| compound | space group | case | theory | remark | result |
|---|---|---|---|---|---|
| gaseous Ru(CO)3(OH2) | - | name: aquatricarbonylruthenium | r²SCAN-D4//ωB97X-D3(BJ) | not checked against measurements | IE_v 7.84 eV; adiabatic ionisation potential (AIP) 7.11 eV; vertical electron affinity (VEA) 0.76 eV; adiabatic electron affinity (anion is a weakly bound complex of fragments) 1.38 eV; anion VDE (anion is a weakly bound complex of fragments) 2.57 eV |
| reaction Mo(PhEt)2* + O* → Mo(cyclo[C(CHCH3)CHCHCHCHCH])(PhEt)* + OH* on Mo(111) | - | PhEt: ethylbenzene | harmonic transition-state theory on r²SCAN+rVV10//rev-vdW-DF2 | the same calculation in rev-vdW-DF2 missed its lab check on barriers | log10 of the reverse rate constant in s⁻¹ at 300 °C, per site at unit coverages -19.3 |
| non-crystalline Ga-Zn oxide of metal composition Ga:Zn = 2:1 | - | O atom (bonded to 2 Ga and 1 Zn; 2.46 Å from the defect) at an O vacancy holding two H (charge 0; as two H on metals; the missing O was bonded to 3 Ga; nearest metals Ga at 1.6 Å, Ga at 2.2 Å, Ga at 3.1 Å, Zn at 3.2 Å and Ga at 3.3 Å) | DFT-r2SCAN | not checked against measurements; a learned potential made the glass; with the core hole its sign may differ | initial-state O 1s binding energy relative to the average for oxygen in the defect-free film 0.31 eV; ΔE<sub>B</sub>(O 1s, initial state) with respect to the same site in the defect-free cell 0.23 eV |
| gaseous MoI3⁺ | - | triplet, cation of: molybdenum triiodide | ωB97X-D3(BJ) | - | harmonic vibrational frequency of mode 1 of 6 (ascending order) 25 1/cm; harmonic vibrational frequency of mode 2 of 6 (ascending order) 27 1/cm; harmonic vibrational frequency of mode 3 of 6 (ascending order) 55 1/cm; harmonic vibrational frequency of mode 4 of 6 (ascending order) 216 1/cm; harmonic vibrational frequency of mode 5 of 6 (ascending order) 300 1/cm; harmonic vibrational frequency of mode 6 of 6 (ascending order) 328 1/cm |
| wurtzite AlN with substitutional Mg (2.08% of cations) and substitutional O (2.08% of anions) | - | stress-free, one quasi-random Al47MgN47O cell, single domain | DFT-PBEsol | the same calculation in r2SCAN+rVV10 missed its lab check | piezoelectric charge constant d33 6.3 pm/V; piezoelectric charge constant d31 -2.6 pm/V; piezoelectric charge constant d15 -3.2 pm/V; effective piezoelectric coefficient d33,f of a clamped film along c 4.67 pm/V |
| Al_6 on Si(111):CH<sub>3</sub>, one CH<sub>3</sub> per outermost Si atom | - | lowest form found, unreacted with the surface | rev-vdW-DF2 | the same calculation in r2SCAN+rVV10 missed its lab check; may include a change of the surface itself | binding energy of one atom to the rest of the adsorbed cluster, relative to an isolated adatom (positive if bound) 2.72 eV |
| F-covered Re(0001) (8.6 F atoms per nm² on the terrace) | - | etch step *ReF5 + *F → ReF6(g) (the Re is an adatom, and takes F from the terrace), 1.05 nm² cell | RPBE//r²SCAN+rVV10 | not checked against measurements; the open-shell product is less sure | reaction energy including product desorption 0.34 eV; desorption energy of the volatile product -1.02 eV; desorption energy of the gaseous product from its lowest adsorbed form found -1.13 eV |
| wurtzite ZnO containing 25 at.% cadmium relative to total cations | - | (0001) film at +2% biaxial strain, one quasi-random Zn36Cd12O48 cell, single domain | DFT-r2SCAN | the same calculation in r2SCAN+rVV10 missed its lab check | d<sub>33</sub>,eff of a clamped film along the film normal 11.72 pm/V |
| interstitial H in non-crystalline InGaZnO<sub>4</sub> | - | 168-atom sample no. 6, Fermi level at the conduction band minimum, against ½H2 | HISS | a learned potential made the glass; the activation energy is too high, to judge by measurements | sum of the lowest formation energy and the long-range migration barrier, charge +1 0.68 eV |
| gas-phase dissociative ionization e⁻ + c-C4H2F4 → C4HF4⁺ (SMILES FC1(F)[C]=CC1(F)F) (rearranged) + H + 2 e⁻ | - | parent molecule: 3,3,4,4-tetrafluorocyclobutene | r²SCAN-D4//ωB97X-D3(BJ) | - | thermochemical threshold at 0 K 12.26 eV |
| otherwise clean Si(001)-(2×1) surface | - | reaction GeH3* → GeH2* + H* (decomposition of an adsorbed fragment; the group's H moves to a surface Si atom that is three or more bonds from its site, and its Ge atom bonds to a surface Si atom that is two bonds from its site) at the two atoms of one dimer (Ge-GeH3 and Ge-H), 2.36 nm² cell | HSE06-D3(BJ)//r²SCAN+rVV10 | not checked against measurements; a bare dimer is flat rather than buckled in some state | reaction energy ΔE -0.75 eV; reaction energy to the product at the most stable site found -1.01 eV |
| amorphous oxide with a metal composition of In:Ga:Zn = 1:4:1 | - | O atom (bonded to 2 In and 2 Ga; to 1 In and 2 Ga without the defect; 3.28 Å from the defect) at an O vacancy holding one H (charge -1; as H on metal; the missing O was bonded to 3 Ga; nearest metals Ga at 1.8 Å, Ga at 2.0 Å, Ga at 2.3 Å, In at 2.8 Å and Ga at 2.9 Å) | DFT-r2SCAN | such values missed their lab check; a learned potential made the glass; metals trap two of the electrons, and in HSE06 such forms are almost never as stable as charge +1; includes a lasting rearrangement of the glass | NQCC C_Q for ¹⁷O 4.23 MHz; asymmetry η<sub>Q</sub> of the quadrupole coupling tensor 0.48 |
| oxygen vacancy (V_O) in amorphous indium zinc oxide with In:Zn = 1:1 | - | 162-atom sample no. 1 | HSE06 + transition-state theory with r²SCAN prefactors | a learned potential made the glass; not checked against measurements; corrected for the glass's own relaxation | log₁₀ D<sub>eff</sub> (cm² s⁻¹) at 100 °C, accounting for trapping in charge state 0, with the Fermi level at the conduction-band minimum -16.3; log₁₀ D<sub>eff</sub> (cm² s⁻¹) at 200 °C, accounting for trapping in charge state 0, with the Fermi level at the conduction-band minimum -13.2; log₁₀ D<sub>eff</sub> (cm² s⁻¹) at 300 °C, accounting for trapping in charge state 0, with the Fermi level at the conduction-band minimum -11.2; log₁₀ D<sub>eff</sub> (cm² s⁻¹) at 400 °C, accounting for trapping in charge state 0, with the Fermi level at the conduction-band minimum -9.8 |
| atomic O adsorbed on bare anatase TiO2(001) | - | coverage 0.78 per nm² | ωB97M-V//r²SCAN+rVV10 | not checked against measurements; the real surface's reconstruction is left out; a bond of the surface opens | adsorption energy, negative when adsorption is favourable -2.63 eV; E(adsorbate/surface) − E(surface) − ½E(O<sub>2</sub>) 0.04 eV |
| NH3 adsorbed on α-quartz SiO2(10-10) with 7.6 vicinal silanols per nm² | - | coverage 0.76 per nm², intact | r²SCAN+rVV10 | - | shortest H···N hydrogen-bond distance (surface O-H donor) 1.54 Å; maximum change in N–H bond length upon adsorption 0.005 Å |
| amorphous Ta<sub>2</sub>O<sub>5</sub> with 4.7 OH per 100 Å² of surface | - | reaction O-H* + MoCl5 → O-MoCl4* + HCl at a full inhibitor layer of acetylacetone (enol) (bound by Hacac + OH* → C5H7O2* + H2O; 3.1 per nm²), less one molecule per cell,, 1.27 nm² cell, gas at 10 Pa | transition-state theory on optB88-vdW//r²SCAN+rVV10 | not checked against measurements; one patch of a glass that a learned potential made; the slab has a lower form; with estimated vibrations | log10 of the net rate per site in s⁻¹ at 250 °C, ignoring competing reactions 4.1; log10 of the net rate per site in s⁻¹ at 400 °C, ignoring competing reactions 4.1; log10 of the net rate per site in s⁻¹ at 550 °C, ignoring competing reactions 4.0 |
| CH<sub>2</sub>CH(ads) → C<sub>2</sub>H<sub>2</sub>(ads) + H(ads) on the Ru(10-15) surface | - | - | optB88-vdW//rev-vdW-DF2 | the same calculation in rev-vdW-DF2 missed its lab check | activation barrier relative to the adsorbed reactant 0.30 eV |
| gas-phase dissociative electron attachment e⁻ + Ga(allyl)Me2 → GaMe2⁻ + allyl | - | - | PBE0-D3(BJ)//ωB97X-D3(BJ) | not checked against measurements | thermochemical threshold at 0 K 1.55 eV |
| ordered Ga<sub>0.125</sub>Al<sub>0.875</sub>N | Cm | Ta interstitial (Ta<sub>i</sub>), an ordered alloy | DFT-HSE06 | a lower state may be missing; a charge may not be stable; this method missed its lab check on levels | zero-phonon line (ZPL) for hole capture at q = +2 2.96 eV; relaxation energy for hole capture in charge state +2 0.64 eV; ⟨ħω⟩ (h⁺ capture, initial q = +2) 82 meV; lower bound on the HR factor for hole capture at charge +2 7.8; classical nonradiative hole-trapping barrier (defect charge +2 before capture) 2.09 eV; free-to-bound emission peak (radiative hole capture, initial q = +2) 2.32 eV |
| Y-substituted SrTiO<sub>3</sub> perovskite (2 Y replacing Sr, 1 Sr vacancy, 4-f.u. cell) | - | lowest arrangement found, stress-free, space group Pm, pseudocubic axes a ≤ b ≤ c, single domain at 0 K and fixed strain | DFT (LDA) | the same calculation in r2SCAN+rVV10 missed its lab check; the cell is polar, so this may be a frozen ferroelectric's response; omits the quantum motion that keeps real SrTiO3 non-polar | Tr(ε<sub>static</sub>)/3 50.4; static relative permittivity along the a axis 49.3; static relative permittivity along the b axis 34.7; c-axis static dielectric constant 67.3 |
| O interstitial in an amorphous ZrO<sub>2</sub> stack between TiN(001) electrodes with 5.2 nm⁻² excess O | - | 1.9 Å from the electrode's outer plane at interface 1, 8.6×10¹³ per cm² | DFT-HSE06 | one site in one model; only its sign was checked against measurements | ΔΦ<sub>B</sub>,n (> 0 when the effective work function increases) 0.06 eV |
| unsupported (101) nanosheet comprising 12 cationic layers of m-HfO<sub>2</sub> (P21/c) | - | bare | r²SCAN+rVV10 | the same calculation in HSE06 missed its lab check; the k-mesh can miss a band edge | ionization energy (IE) from the bulk VBM to the mean vacuum level of the two faces 6.27 eV |
| HCO(ads) → CO(ads) + H(ads) on the Ir(211) surface | - | - | harmonic transition-state theory on optB88-vdW//rev-vdW-DF2 | the same calculation in rev-vdW-DF2 missed its lab check on barriers; the saddle is mainly another motion than the bond's breaking | 200 °C forward rate constant, log10(k/s⁻¹) 8.8; 300 °C forward rate constant, log10(k/s⁻¹) 9.7; 400 °C forward rate constant, log10(k/s⁻¹) 10.4; log10 of the reverse rate constant in s⁻¹ at 300 °C, per site at unit coverages -1.5 |
| bixbyite In2O3 | Ia-3 | Zr on In's site, on the 24d site with 6 O neighbours at a mean 2.19 Å, in the growth that favours it most, with chemical potentials relative to the elements of -5.1 eV for Zr and -0.02 eV for In | r²SCAN with HSE06 band edges | not checked against measurements | energy of formation for net charge +1 with the electron chemical potential at the VBM -2.78 eV; defect formation energy at mid-gap -1.48 eV |